First-principles data

zinc-blende AlAs [F-43m], interstitial Pd | HSE06 | shortest Pd–Al separation, defect charge +1 2.54 Å | shortest Pd–As separation, defect charge 0 2.51 Å